## tetrafluorophosphorane (P2$_1$/c, no. 14)
the Bethe-Salpeter equation for an X-ray absorption spectrum (on r2SCAN's bands) results
P K-edge XANES first-peak cross section (BSE): 0.57 Mb

## phosphorus trifluoride (Pnma, no. 62)
the Bethe-Salpeter equation for an X-ray absorption spectrum (on r2SCAN's bands) results
P K-edge XANES first-peak cross section (BSE): 1.27 Mb